DFT results

Within HSE06 hybrid DFT, a neutral Sc vacancy (V_{Sc}) in Ca2Sc2Sb2P (I4/mmm) (supercell of 35 atoms) is found to have a density of states within about 0.4 eV of the Fermi level of 0.312 states/eV per atom.
BaIn6Ga2 (P4/mmm) was studied in HSE06 hybrid DFT, where its calculated band gap equals 0.00 eV.
Within MACE-MPA-0 (machine-learned potential), Ag2Cu5 (R-3m) is found to have a bulk modulus of 113 GPa.
Neutral Mg on the Ag site (Mg_{Ag}) in Ba4MgAg2 (P63/mmc) (supercell of 42 atoms) was studied in r2SCAN meta-GGA (remark: doubtful: the result may have an error that comes from the set-up or the analysis), where its mean outward shift of the defect site's first shell of neighbours equals 0.035 Å.